Comparing methods with experiment: density

2H-NbS2: measured: 4.41 g/cm³ (hexagonal) | calculated: DFT-r2SCAN 4.24 g/cm³; rev-vdW-DF2 4.45 g/cm³; r²SCAN+rVV10 4.45 g/cm³; PBE+D3(BJ) 4.643 g/cm³; optB86b-vdW 4.58 g/cm³; r²SCAN+D4 4.4 g/cm³; r²SCAN+D3(BJ) 4.532 g/cm³; DFT-PBEsol 4.7 g/cm³
K2Sn(OH)6 (R-3): measured: 3.197 g/cm³ (trigonal); 3.2 g/cm³ | calculated: r²SCAN+rVV10 3.26 g/cm³; DFT-r2SCAN 3.18 g/cm³; DFT-HSE06 3.09 g/cm³; DFT-PBE 2.99 g/cm³
spinel HgCr2O4: measured: 7540 kg/m³, or 7.54 g/cm³ (cubic F) | calculated: PBE0 7.52 g/cm³; DFT-HSE06 7.52 g/cm³; DFT-PBEsol 7.6 g/cm³; r²SCAN+rVV10 7.54 g/cm³; DFT-PBE 7.29 g/cm³; r²SCAN+U+rVV10 7.51 g/cm³; r²SCAN+U 7.44 g/cm³; DFT-r2SCAN 7.47 g/cm³
RaCl2 (Pnma): measured: 4.91 g/cm³ | calculated: r²SCAN+rVV10 5.29 g/cm³